Relaxed structures from a DFT study of Re on Si's site at the perfect 60° dislocation in Si (Fd-3m)

They can include metastable forms and reference structures, such as a clean host or a free molecule. Learned potentials proposed many of the starting structures, and made any amorphous part.

The defect in the dipole's cell (ReSi575, net moment 1 μB), relaxed in r2SCAN:
576
Lattice="18.2425 -18.9558 -1.0481 21.6862 18.9558 0.6063 0 0 15.3992" pbc="T T T"
Si 26.223 0.563 -0.175
Si 17.625 -2.765 -0.057
Si 23.996 -0.282 -0.086
Si 19.809 -16.197 -0.001
Si 15.443 -15.431 0.05
Si 22.098 -15.397 0.016
Si 15.473 -3.611 0.006
Si 22.156 -3.499 -0.019
Si 24.38 -2.657 0.014
Si 15.62 -13.078 0.118
Si 22.268 -13.027 0.066
Si 24.543 -12.262 0.112
Si 17.831 -12.244 0.077
Si 17.891 -9.88 0.099
Si 24.594 -9.865 0.111
Si 20.106 -9.065 0.079
Si 13.475 -6.875 0.137
Si 20.069 -6.694 0.052
Si 26.846 -6.632 0.134
Si 15.621 -5.972 0.082
Si 22.287 -5.88 0.056
Si 29.107 -3.285 0.141
Si 11.301 -3.179 0.138
Si 13.483 -9.208 0.162
Si 26.85 -9.062 0.175
Si 29.096 -5.744 0.197
Si 11.273 -9.986 0.318
Si 10.895 -0.931 0.33
Si 31.524 -2.625 0.368
Si 9.128 -6.145 0.47
Si 38.787 -0.421 0.505
Si 32.077 -0.287 0.48
Si 34.404 0.413 0.536
Si 6.914 -6.791 0.589
Si 9.146 -3.859 0.583
Si 4.994 -2.747 0.746
Si 34.896 2.746 0.7
Re 28.101 2.2 0.761
Si 30.27 3.488 0.753
Si 30.662 5.844 0.949
Si 32.887 6.633 0.85
Si 5.435 -0.41 0.962
Si 7.711 0.311 1.035
Si 1.139 0.415 0.964
Si 8.398 2.623 1.132
Si 28.598 9.858 1.115
Si 10.842 3.293 1.345
Si 10.841 5.748 1.301
Si 26.458 6.773 1.311
Si 13.088 9.065 1.322
Si 26.407 9.101 1.283
Si 24.308 13.062 1.335
Si 17.68 5.914 1.441
Si 24.289 5.954 1.411
Si 13.095 6.638 1.367
Si 19.891 6.711 1.437
Si 19.839 9.075 1.402
Si 15.345 9.865 1.38
Si 22.05 9.878 1.372
Si 22.099 12.238 1.39
Si 15.392 12.26 1.377
Si 17.667 13.023 1.413
Si 24.462 15.416 1.409
Si 15.63 2.726 1.503
Si 17.842 3.549 1.525
Si 17.832 15.392 1.459
Si 20.118 16.19 1.47
Si 22.291 2.762 1.576
Si 24.429 3.609 1.572
Si 13.978 -0.46 1.678
Si 20.551 -0.402 1.737
Si 16.118 0.388 1.671
Si 22.729 0.427 1.769
Si 16.497 -16.232 1.949
Si 18.739 -15.394 1.932
Si 18.764 -3.56 1.883
Si 14.375 -2.815 1.924
Si 20.952 -2.748 1.879
Si 27.261 -0.181 1.919
Si 18.921 -13.032 1.99
Si 14.558 -12.255 2.044
Si 21.163 -12.227 1.99
Si 21.223 -9.855 2.003
Si 16.787 -9.093 2.025
Si 23.464 -9.058 2.024
Si 16.738 -6.741 2.005
Si 23.438 -6.669 1.993
Si 18.924 -5.92 1.966
Si 25.679 -5.842 2.039
Si 12.363 -3.92 2.039
Si 25.586 -3.439 1.967
Si 27.847 -2.539 2.015
Si 14.601 -9.923 2.08
Si 27.975 -9.914 2.117
Si 30.232 -6.61 2.145
Si 12.424 -6.206 2.111
Si 10.212 -9.202 2.277
Si 10.22 -6.895 2.348
Si 32.524 -5.877 2.251
Si 32.649 -3.491 2.288
Si 34.993 -2.759 2.346
Si 29.228 0.985 2.307
Si 35.483 -0.425 2.426
Si 37.756 0.385 2.441
Si 5.867 -5.966 2.536
Si 8.127 -2.952 2.541
Si 5.94 -3.639 2.64
Si 31.475 0.713 2.551
Si 31.637 3.031 2.644
Si 33.876 3.647 2.611
Si 34.036 5.958 2.743
Si 10.847 -0.903 2.776
Si 2.186 -0.395 2.889
Si 4.475 0.408 2.929
Si 27.666 3.427 2.936
Si 29.678 6.748 2.903
Si 8.569 -0.669 2.956
Si 4.947 2.747 2.988
Si 29.681 9.064 2.996
Si 7.297 3.47 3.058
Si 27.568 5.818 3.138
Si 7.418 5.862 3.093
Si 9.708 6.605 3.202
Si 11.964 9.909 3.229
Si 25.316 9.92 3.195
Si 25.35 12.25 3.243
Si 12.151 2.624 3.326
Si 14.287 5.879 3.313
Si 23.185 6.74 3.331
Si 16.483 9.074 3.314
Si 23.136 9.091 3.294
Si 18.722 9.862 3.327
Si 18.775 12.231 3.335
Si 21.016 13.031 3.326
Si 14.4 3.495 3.392
Si 21.003 5.924 3.374
Si 16.522 6.693 3.353
Si 21.192 15.392 3.384
Si 23.435 16.222 3.361
Si 12.69 0.303 3.505
Si 18.985 2.752 3.483
Si 25.534 2.776 3.491
Si 21.162 3.565 3.478
Si 17.227 -0.42 3.638
Si 19.392 0.406 3.637
Si 23.85 -0.411 3.738
Si 19.81 -16.193 3.846
Si 15.49 -3.602 3.85
Si 22.105 -3.56 3.826
Si 11.221 -3.008 3.848
Si 17.638 -2.764 3.799
Si 25.991 0.453 3.77
Si 15.425 -15.428 3.871
Si 22.095 -15.39 3.862
Si 22.266 -13.022 3.913
Si 17.826 -12.252 3.922
Si 17.879 -9.891 3.944
Si 20.093 -9.085 3.925
Si 20.045 -6.72 3.896
Si 15.638 -5.958 3.935
Si 22.259 -5.924 3.903
Si 24.318 -2.744 3.859
Si 15.612 -13.076 3.951
Si 24.542 -12.258 3.957
Si 24.594 -9.863 3.958
Si 13.531 -9.188 4.039
Si 26.851 -9.064 4.022
Si 13.508 -6.877 4.039
Si 26.849 -6.636 3.983
Si 29.102 -5.747 4.044
Si 29.106 -3.288 4.002
Si 11.324 -9.916 4.175
Si 31.547 -2.659 4.22
Si 9.133 -6.114 4.299
Si 6.921 -6.783 4.42
Si 9.136 -3.812 4.4
Si 32.268 -0.377 4.392
Si 38.796 -0.427 4.359
Si 34.523 0.394 4.392
Si 34.869 2.748 4.509
Si 5.018 -2.745 4.612
Si 30.738 3.773 4.708
Si 32.99 6.732 4.709
Si 1.126 0.42 4.807
Si 30.772 6.069 4.815
Si 5.532 -0.419 4.853
Si 28.597 9.859 4.941
Si 7.878 0.292 4.972
Si 8.431 2.629 4.994
Si 26.453 6.757 5.023
Si 28.631 2.913 5.095
Si 26.407 9.09 5.064
Si 10.861 3.301 5.206
Si 10.848 5.752 5.156
Si 24.293 5.936 5.242
Si 13.101 6.638 5.219
Si 13.091 9.064 5.173
Si 15.348 9.861 5.233
Si 22.047 9.885 5.225
Si 22.099 12.245 5.244
Si 15.397 12.254 5.232
Si 24.311 13.067 5.189
Si 17.672 5.912 5.295
Si 19.883 6.713 5.293
Si 19.836 9.078 5.255
Si 17.67 13.018 5.265
Si 17.84 15.384 5.313
Si 24.475 15.422 5.271
Si 20.12 16.187 5.32
Si 15.61 2.727 5.356
Si 22.282 2.749 5.412
Si 17.822 3.544 5.386
Si 24.424 3.587 5.377
Si 13.846 -0.501 5.5
Si 16.012 0.379 5.507
Si 20.525 -0.415 5.588
Si 22.679 0.408 5.601
Si 18.76 -3.571 5.739
Si 20.942 -2.761 5.731
Si 27.214 -0.342 5.71
Si 16.486 -16.226 5.785
Si 18.733 -15.399 5.778
Si 18.914 -13.039 5.84
Si 21.156 -12.239 5.841
Si 23.413 -6.705 5.843
Si 18.927 -5.93 5.819
Si 12.293 -3.739 5.804
Si 25.537 -3.513 5.814
Si 14.38 -2.81 5.762
Si 14.581 -12.276 5.903
Si 14.622 -9.95 5.94
Si 21.21 -9.87 5.853
Si 16.794 -9.096 5.878
Si 23.451 -9.084 5.875
Si 16.743 -6.741 5.857
Si 12.386 -6.065 5.928
Si 25.649 -5.892 5.887
Si 27.785 -2.647 5.877
Si 27.975 -9.911 5.967
Si 30.235 -6.611 5.996
Si 10.233 -9.149 6.123
Si 32.529 -5.883 6.108
Si 10.22 -6.847 6.191
Si 32.66 -3.499 6.151
Si 35.006 -2.761 6.2
Si 35.535 -0.433 6.306
Si 37.79 0.383 6.309
Si 31.377 0.646 6.268
Si 29.086 0.881 6.321
Si 5.887 -5.966 6.381
Si 8.193 -2.953 6.41
Si 5.988 -3.633 6.498
Si 33.978 3.626 6.495
Si 31.788 2.943 6.569
Si 34.06 5.95 6.602
Si 2.159 -0.389 6.724
Si 4.431 0.42 6.741
Si 4.941 2.753 6.831
Si 29.697 6.843 6.768
Si 29.694 9.142 6.845
Si 8.772 -0.726 6.91
Si 7.292 3.484 6.899
Si 27.556 3.855 6.939
Si 7.414 5.872 6.938
Si 27.497 6.142 6.984
Si 25.335 9.891 7.02
Si 9.706 6.609 7.051
Si 23.145 9.087 7.138
Si 11.965 9.909 7.078
Si 25.369 12.233 7.079
Si 12.159 2.597 7.191
Si 14.287 5.872 7.169
Si 21.014 5.919 7.219
Si 16.522 6.689 7.209
Si 23.198 6.735 7.167
Si 16.484 9.069 7.169
Si 18.722 9.86 7.182
Si 18.774 12.229 7.191
Si 21.012 13.031 7.18
Si 21.184 15.392 7.237
Si 23.42 16.227 7.205
Si 18.99 2.751 7.334
Si 25.547 2.792 7.285
Si 14.404 3.487 7.256
Si 21.171 3.559 7.323
Si 12.762 0.283 7.433
Si 17.21 -0.417 7.462
Si 19.381 0.403 7.48
Si 25.95 0.442 7.531
Si 17.628 -2.758 7.645
Si 23.813 -0.403 7.551
Si 19.801 -16.197 7.701
Si 15.471 -15.431 7.742
Si 22.092 -15.399 7.717
Si 15.479 -3.595 7.707
Si 22.105 -3.559 7.678
Si 24.313 -2.738 7.704
Si 15.626 -13.08 7.816
Si 22.263 -13.031 7.767
Si 24.54 -12.268 7.812
Si 17.832 -12.249 7.776
Si 17.884 -9.889 7.798
Si 24.589 -9.873 7.811
Si 20.096 -9.084 7.778
Si 13.499 -6.83 7.835
Si 20.046 -6.721 7.751
Si 26.843 -6.647 7.833
Si 15.641 -5.948 7.782
Si 22.258 -5.924 7.755
Si 11.304 -3.174 7.838
Si 13.538 -9.148 7.859
Si 26.847 -9.072 7.874
Si 29.098 -5.76 7.896
Si 29.098 -3.31 7.85
Si 11.339 -9.878 8.019
Si 10.898 -0.926 8.029
Si 31.541 -2.636 8.06
Si 9.131 -6.139 8.166
Si 38.807 -0.424 8.239
Si 32.221 -0.325 8.188
Si 34.5 0.396 8.228
Si 6.916 -6.78 8.283
Si 9.149 -3.854 8.279
Si 4.995 -2.75 8.443
Si 34.941 2.733 8.387
Si 30.803 3.852 8.523
Si 33.021 6.773 8.551
Si 5.431 -0.412 8.661
Si 7.708 0.309 8.732
Si 1.149 0.412 8.682
Si 30.807 6.135 8.654
Si 29.052 0.914 8.797
Si 8.395 2.622 8.831
Si 28.639 3.167 8.827
Si 28.597 9.872 8.807
Si 26.426 6.845 8.947
Si 10.841 3.293 9.047
Si 10.84 5.747 9.002
Si 13.089 9.061 9.023
Si 26.393 9.154 8.952
Si 24.312 13.059 9.022
Si 17.688 5.916 9.148
Si 24.296 5.942 9.091
Si 13.095 6.636 9.068
Si 19.901 6.711 9.143
Si 19.845 9.075 9.105
Si 15.348 9.858 9.086
Si 22.057 9.879 9.074
Si 22.102 12.239 9.092
Si 15.398 12.251 9.088
Si 17.671 13.019 9.121
Si 24.463 15.413 9.104
Si 15.644 2.732 9.22
Si 24.455 3.59 9.207
Si 17.84 15.387 9.176
Si 20.124 16.19 9.179
Si 22.309 2.755 9.262
Si 17.859 3.552 9.251
Si 13.985 -0.45 9.387
Si 20.536 -0.408 9.445
Si 27.198 -0.286 9.448
Si 16.126 0.394 9.387
Si 22.706 0.413 9.462
Si 18.733 -15.399 9.64
Si 18.76 -3.563 9.587
Si 14.384 -2.801 9.628
Si 20.944 -2.755 9.582
Si 16.49 -16.235 9.662
Si 18.913 -13.038 9.696
Si 14.569 -12.259 9.75
Si 21.155 -12.236 9.694
Si 21.213 -9.867 9.706
Si 16.793 -9.095 9.729
Si 23.452 -9.076 9.726
Si 16.739 -6.74 9.708
Si 23.42 -6.694 9.692
Si 18.923 -5.924 9.669
Si 25.655 -5.876 9.734
Si 12.371 -3.901 9.743
Si 25.549 -3.49 9.658
Si 27.792 -2.602 9.707
Si 14.609 -9.922 9.782
Si 27.972 -9.917 9.819
Si 30.232 -6.623 9.844
Si 12.441 -6.183 9.814
Si 10.241 -9.154 9.982
Si 32.52 -5.878 9.955
Si 32.637 -3.49 9.996
Si 31.142 0.717 9.987
Si 10.235 -6.856 10.052
Si 34.981 -2.757 10.052
Si 5.871 -5.963 10.236
Si 8.13 -2.95 10.24
Si 35.461 -0.421 10.169
Si 37.742 0.383 10.167
Si 5.943 -3.637 10.339
Si 33.963 3.618 10.326
Si 31.765 2.946 10.388
Si 34.051 5.948 10.448
Si 10.848 -0.894 10.475
Si 2.191 -0.401 10.604
Si 4.478 0.405 10.636
Si 29.724 6.845 10.628
Si 8.569 -0.667 10.654
Si 4.942 2.745 10.69
Si 29.702 9.143 10.704
Si 7.292 3.467 10.759
Si 27.619 3.819 10.781
Si 7.414 5.86 10.794
Si 27.538 6.117 10.845
Si 9.705 6.602 10.903
Si 11.963 9.901 10.928
Si 25.316 9.94 10.89
Si 25.35 12.264 10.939
Si 12.152 2.628 11.029
Si 14.289 5.88 11.016
Si 23.213 6.728 11.028
Si 16.487 9.072 11.02
Si 23.148 9.084 10.993
Si 18.727 9.861 11.03
Si 18.779 12.229 11.042
Si 21.02 13.03 11.03
Si 25.596 2.809 11.129
Si 14.401 3.497 11.098
Si 21.028 5.921 11.076
Si 16.526 6.693 11.057
Si 21.195 15.391 11.092
Si 23.441 16.214 11.064
Si 12.69 0.308 11.209
Si 19.051 2.76 11.204
Si 21.252 3.569 11.205
Si 17.252 -0.409 11.354
Si 23.928 -0.374 11.398
Si 19.426 0.413 11.362
Si 26.09 0.488 11.364
Si 22.121 -3.541 11.527
Si 17.649 -2.755 11.505
Si 19.805 -16.196 11.553
Si 15.425 -15.436 11.594
Si 22.091 -15.392 11.566
Si 22.263 -13.025 11.616
Si 17.821 -12.252 11.629
Si 20.094 -9.08 11.629
Si 20.052 -6.712 11.6
Si 15.647 -5.948 11.639
Si 22.266 -5.911 11.604
Si 15.499 -3.592 11.554
Si 11.225 -2.996 11.552
Si 24.337 -2.721 11.554
Si 15.606 -13.081 11.663
Si 24.539 -12.261 11.659
Si 17.88 -9.89 11.65
Si 24.589 -9.867 11.66
Si 13.547 -9.176 11.74
Si 26.845 -9.068 11.723
Si 13.518 -6.865 11.741
Si 26.839 -6.642 11.682
Si 29.092 -5.765 11.736
Si 29.089 -3.321 11.68
Si 11.341 -9.895 11.875
Si 31.492 -2.632 11.896
Si 9.143 -6.097 12.008
Si 31.959 -0.281 11.977
Si 6.93 -6.758 12.13
Si 9.14 -3.798 12.106
Si 38.78 -0.424 12.078
Si 34.328 0.412 12.052
Si 34.872 2.732 12.249
Si 5.021 -2.748 12.314
Si 30.853 3.809 12.38
Si 33.014 6.755 12.408
Si 1.118 0.417 12.518
Si 30.802 6.099 12.518
Si 5.539 -0.422 12.555
Si 28.704 3.088 12.647
Si 7.882 0.29 12.673
Si 8.43 2.629 12.693
Si 28.612 9.89 12.661
Si 26.441 6.879 12.773
Si 26.403 9.182 12.793
Si 10.857 3.302 12.905
Si 10.846 5.753 12.856
Si 13.099 6.64 12.919
Si 13.089 9.066 12.874
Si 15.346 9.865 12.934
Si 22.055 9.879 12.924
Si 22.104 12.239 12.944
Si 15.393 12.259 12.935
Si 24.316 13.058 12.898
Si 17.682 5.91 12.995
Si 24.331 5.947 12.952
Si 19.896 6.708 12.992
Si 19.843 9.073 12.955
Si 17.667 13.022 12.967
Si 17.83 15.389 13.018
Si 24.48 15.414 12.975
Si 20.114 16.188 13.023
Si 15.622 2.729 13.054
Si 17.841 3.543 13.083
Si 24.649 3.608 13.133
Si 13.849 -0.498 13.202
Si 16.017 0.381 13.209
Si 22.448 2.784 13.153
Si 20.624 -0.38 13.301
Si 27.28 -0.304 13.304
Si 22.815 0.441 13.324
Si 18.782 -3.552 13.442
Si 20.972 -2.734 13.435
Si 16.478 -16.229 13.502
Si 18.729 -15.4 13.486
Si 18.914 -13.038 13.543
Si 21.157 -12.234 13.544
Si 23.426 -6.685 13.543
Si 18.937 -5.915 13.522
Si 12.297 -3.736 13.506
Si 25.565 -3.471 13.513
Si 14.383 -2.807 13.464
Si 27.817 -2.614 13.549
Si 14.562 -12.282 13.611
Si 14.615 -9.956 13.647
Si 21.216 -9.862 13.555
Si 16.791 -9.093 13.583
Si 23.456 -9.07 13.577
Si 16.75 -6.736 13.561
Si 12.392 -6.06 13.631
Si 25.659 -5.863 13.587
Si 27.973 -9.908 13.668
Si 30.229 -6.604 13.694
Si 10.249 -9.138 13.826
Si 32.516 -5.859 13.8
Si 32.629 -3.464 13.833
Si 10.229 -6.838 13.897
Si 34.974 -2.748 13.894
Si 35.401 -0.405 13.972
Si 37.71 0.391 13.997
Si 31.173 0.706 13.97
Si 28.894 1.184 14.023
Si 5.887 -5.962 14.093
Si 8.191 -2.951 14.115
Si 5.987 -3.631 14.204
Si 33.919 3.616 14.211
Si 31.719 2.943 14.322
Si 34.036 5.934 14.313
Si 2.167 -0.393 14.423
Si 4.437 0.419 14.441
Si 4.944 2.752 14.531
Si 29.739 6.862 14.491
Si 8.772 -0.726 14.613
Si 7.294 3.484 14.599
Si 27.839 3.984 14.583
Si 7.415 5.872 14.639
Si 29.719 9.157 14.556
Si 27.525 6.224 14.703
Si 9.706 6.612 14.751
Si 23.147 9.085 14.84
Si 11.963 9.914 14.779
Si 25.337 9.897 14.766
Si 25.37 12.237 14.803
Si 12.155 2.596 14.886
Si 14.398 3.487 14.947
Si 14.285 5.872 14.866
Si 21.023 5.918 14.921
Si 16.52 6.689 14.904
Si 23.209 6.732 14.872
Si 16.482 9.07 14.865
Si 18.721 9.859 14.877
Si 18.773 12.227 14.887
Si 21.013 13.028 14.876
Si 21.184 15.388 14.934
Si 23.422 16.223 14.906
Si 19.017 2.751 15.022
Si 21.209 3.559 15.013
Si 12.756 0.281 15.13
Si 17.227 -0.419 15.154
Si 19.408 0.403 15.17
Si 25.76 2.912 15.181
